According to HSE06+SOC, electron carriers in γ-silicon nitride (Fd$\bar{3}$m) has a 300 K Seebeck coefficient when doped to 1e+18 carriers per cubic centimeter of -466 uV/K, a 300 K Seebeck coefficient when doped to 1e+19 carriers per cubic centimeter of -272 uV/K, a 300 K Seebeck coefficient when doped to 1e+20 carriers per cubic centimeter of -104 uV/K and a 300 K Seebeck coefficient when doped to 1e+21 carriers per cubic centimeter of -26 uV/K.
According to r2SCAN+SOC, Mg$_3$AsN (P4/mbm) has an intrinsic S$_{aa}$(900 K) of -379 uV/K and an intrinsic Seebeck coefficient along the c axis at 900 K of -693 uV/K.